First-principles data

crystal, symmetry, case, measured, method, result
Cr₂ZrO₈, No. 164, -, -, r2SCAN+rVV10, net magnetization 0.0 μ_B/atom
magnesium aluminium oxide spinel, No. 227, -, "formation enthalpy = -2299.1 kJ/mol (298.15 K, oxide melt solution calorimetry)", DFT (r2SCAN), enthalpy of formation -3.3 eV per atom
Hf2TlN, P63/mmc, -, -, DFT (r2SCAN), shear modulus G 81 GPa; E 206 GPa
Mn₂CoB₂, No. 127, -, -, DFT (r2SCAN), area-averaged γ of the equilibrium crystal shape (ECS) 2.782 J m⁻²; percentage area of the main crystallographic form in the equilibrium habit 39 %; flatness of the equilibrium crystal habit 1.01; Wulff shape elongation 1; sphericity Ψ of the equilibrium particle shape 0.95; nanoparticle formation energy (size 5 nm) -0.204 eV per atom
chalcopyrite copper gallium ditelluride, -, -, -, hybrid DFT (HSE06), valence band complexity factor N_v*K* from HSE06 1.3; HSE06 hole effective mass along the lightest direction 0.38 m_0; HSE06 hole effective mass along the heaviest direction 0.40 m_0; min[E_VB1(k) − E_VB2(k)] for the top two valence bands near the VBM (HSE06) 0.02 eV; assured HSE06 complexity factor for holes 1.3; assured DOS mass m_d* for holes from HSE06 0.48 m_0
Ga2BiAs, P-4m2, -, -, r2SCAN+rVV10, atomic volume 27 Å^3/atom
ScZr₃N, No. 221, isolated Sb solute atom, -, DFT (r2SCAN), enthalpy of dissolution per Sb atom -1.35 eV; enthalpy of dissolution per Sb atom at saturation 1.00 eV; relaxation volume of the Sb solute -2.7 Å³
AcSn5, P6/mmm, -, -, DFT (r2SCAN), mean energy for a set of vacant lattice sites 0.26 eV
HgCd₂, No. 139, -, -, r2SCAN+rVV10, Wulff shape elongation 1.51; flatness of the equilibrium crystal habit 1; percentage area of the main crystallographic form in the equilibrium habit 50 %; area-averaged γ of the equilibrium crystal shape (ECS) 0.64 J m⁻²; nanoparticle formation energy (size 5 nm) 0.108 eV per atom; sphericity Ψ of the equilibrium particle shape 0.90
YAg₃Cl₆, No. 148, -, -, hybrid DFT (HSE06), calculated min. direct gap 4.52 eV
PbHfO₃ (lead hafnium oxide), No. 87, (110)-oriented surface, -, DFT (r2SCAN), ionization potential 5.3 eV
V6O11, P-1, -, -, "r2SCAN+rVV10, with faces that a learned potential relaxed and DFT didn't", "E_f (5 nm NP, from slabs relaxed by MLIP, not DFT) -2.620 eV per atom"
Si3As4, I-42m, -, -, G0W0 with spin-orbit coupling, calculated band gap E_g 0.9 eV
V₈Cr(310), No. 139, -, -, DFT (r2SCAN), surface energy per unit area 2.6 J m⁻²
Na₅Hg₂(211), No. 72, -, -, DFT (r2SCAN), "molecular N₂ adsorption energy (DFT, r2SCAN) -0.07 eV"
In₂BiP, No. 122, -, -, r2SCAN+rVV10, ΔE for the lowest-energy site swap of two unlike atoms 1.65 eV
HgCd₂Te₃, No. 9, -, -, DFT (r2SCAN), net magnetization 0.0 μ_B/atom
Ba₂TeSe₃, No. 71, -, -, r2SCAN+rVV10, net magnetization 0.0 μ_B/atom
Ca₃Cu₂Pb₂As₄, No. 164, -, -, DFT (r2SCAN), atomic volume 24 Å^3/atom
Ag3In2, P-3m1, (0001) surface, -, DFT (r2SCAN), surface energy per unit area 0.9 J m⁻²
Zr4CN3, Pm-3m, -, -, DFT (r2SCAN), shear modulus G 172 GPa; E 421 GPa
pyrochlore cadmium niobate, -, -, -, r2SCAN+rVV10, compression modulus 169 GPa
PrTh, No. 166, -, -, r2SCAN+D4, shear modulus G 19 GPa; E 50 GPa
Sc₅Te₄Se, No. 12, -, -, DFT (r2SCAN), atomic volume 25 Å^3/atom